Computed values

| Formula | Case | Functional | Remark | Result |
|---|---|---|---|---|
| (111) surface of silicon with one H atop every top-layer Si atom | etch step (*Si)3SiH + HF(g) + H2O(g) → (*Si)2SiHF + *SiH + H2O(g) (HF breaking the Si-Si back bond, with H2O as the proton's relay), periodic surface cell, 1.15 nm² in area | RPBE//r2SCAN+rVV10 | not checked against measurements | initial-state coadsorption energy E_coads for both molecules (negative values indicate binding) -0.19 eV; ΔEr from isolated reactants to desorbed products 0.17 eV; E(adsorbed products) − E(separated reactants) 0.15 eV; desorption energy of the gaseous reaction product 0.02 eV |
| OH-terminated a-SiO2, 4.1 OH/nm² | etch step (*O)3Si(OH) + HF(g) + HF(g) → (*O)3SiF + HF(g) + H2O(g) (HF replacing OH, with a second HF as the proton's relay), Si site with initial Si–O bond lengths of 1.60, 1.63, 1.64 and 1.64 Å, cell area 1.45 nm² | RPBE//r2SCAN+rVV10 | not checked against measurements; one patch of a glass that a learned potential made; one site of one small amorphous model; the surface is metastable, as it has a lower form | initial-state coadsorption energy E_coads for both molecules (negative values indicate binding) -0.70 eV; ΔEr from isolated reactants to desorbed products -0.34 eV; E(adsorbed products) − E(separated reactants) -1.12 eV; total desorption energy of both gaseous products 0.78 eV |
| amorphous Si3N4 surface with 4.3 F/nm² and 4.3 NH/nm² | etch step (*N)3SiF + HF(g) + H2O(g) → (*N)2SiF2 + *NH + H2O(g) (HF breaking the Si-N back bond, with H2O as the proton's relay), central Si with r(Si–F) = 1.58 Å and r(Si–N) = 1.73, 1.77, 1.80 Å before reaction, scissile bond 1.77 Å, A_cell = 1.16 nm² | r2SCAN+rVV10 | not checked against measurements; one patch of a glass that a learned potential made; one site of one small amorphous model; the surface is metastable, as it has a lower form | E(slab with both reactants co-adsorbed) − E(slab) − ΣE(isolated molecules) -1.24 eV; energy of the separated products relative to the separated reactants for the best site found -2.05 eV |
| Cl-terminated Ge(100)-(2×1) (one Cl per dimer atom) | etch step (*Ge)2(*GeCl)GeCl + H2O(g) + H2O(g) → (*Ge)2(*GeCl)Ge(OH) + HCl(g) + H2O(g) (H2O replacing Cl, with a second H2O as the proton's relay), simulation box with 1.28 nm² in-plane area | rev-vdW-DF2//r2SCAN+rVV10 | not checked against measurements | E(slab with both reactants co-adsorbed) − E(slab) − ΣE(isolated molecules) -0.99 eV; relative energy of the separated products (separated reactants = 0) 0.53 eV; final-state energy relative to the separated reactants (products still adsorbed) -0.23 eV; total desorption energy of the two gaseous products 0.77 eV |